First-principles data

HSE gives interstitial Se in Zn3Te2Se (space group Cc) (remark: further charges may be stable) a (2+/0) defect level above the top of the valence band of 0.27 eV and a (2+/0) defect level below the bottom of the conduction band of 1.96 eV.
PBE0 gives the point defect Sr_{Hf} in ZrHfO₄ (space group Pc, monoclinic) (ordered alloy) (remark: the host may rearrange around Sr_Hf(+1)) a (1+/0) defect level above the top of the valence band of 1.08 eV.
HSE predicts that Se on Sb's site in orthorhombic Sb2Se3 (space group Pnma) (site 4c at 0.03 0.25 0.17) has a (1+/1−) defect level above the top of the valence band of 0.54 eV and a (1+/1−) defect level below the bottom of the conduction band of 0.90 eV.
r²SCAN+rVV10 with HSE06 band edges predicts that the point defect Gaᵢ in GaInS₃ (space group Cmc2₁, orthorhombic) (remark: further charges may be stable) has a (3+/1+) defect level above the top of the valence band of 1.60 eV and a (3+/1+) defect level below the bottom of the conduction band of 1.17 eV.
DD-RSH-CAM gives the point defect La_{Hg} in stannite-type HgCu₂GeS₄ a (1+/0) defect level above the top of the valence band of 1.44 eV and a (1+/0) defect level below the bottom of the conduction band of 0.00 eV.
r²SCAN with HSE06 band edges predicts that the point defect Agᵢ in Ag₆SiO₈Se (space group I4₁/amd, tetragonal) has a (1+/0) defect level above the top of the valence band of 0.65 eV and a (1+/0) defect level below the bottom of the conduction band of 0.16 eV.
PBE0 gives the (La_{Zr}–Sc_{Zr}) defect complex in monoclinic ZrO₂ (remark: the host may rearrange around La_Zr–Sc_Zr(0)) a (0/2−) defect level above the top of the valence band of 1.79 eV.
HSE predicts that the point defect F_{Se} in Zn₄TeSe₃ (space group P-43m, cubic) has a (1+/1−) defect level above the top of the valence band of 1.64 eV and a (1+/1−) defect level below the bottom of the conduction band of 0.49 eV.